Calculated properties

| Formula | Symmetry | System | Functional | Calculated band-gap energy [eV] |
|---|---|---|---|---|
| Li2Ba2ZrS5 | C2/m | +1% biaxial strain in the (001) plane, other dimensions held | LDA | 0.92 |